DFT results

Formula; Space group; System; Method; Result
fluorite-type PtSn2; Fm-3m; Cr_Pt, sublattice concentration 1/8; DFT-PBEsol; "electronic DOS in a window of about ±0.4 eV centered on the Fermi energy 0.353 states/eV per atom; total spin moment m_s of the cell 3.067 μ_B; maximum local spin moment 2.571 μ_B"
rhombohedral Ca2Mg3Ga; R-3m; neutral V_Mg, 24-site supercell; TM; electronic DOS in a window of about ±0.4 eV centered on the Fermi energy 0.638 states/eV per atom
C11b Cr2Al; I4/mmm; Si substituting for Cr, 1 in 18; DFT-r2SCAN; electronic DOS in a window of about ±0.4 eV centered on the Fermi energy 0.708 states/eV per atom
cubic Cu4ZnSn; F-43m; -; DFT (LDA); electronic DOS in a window of about ±0.4 eV centered on the Fermi energy 0.266 states/eV per atom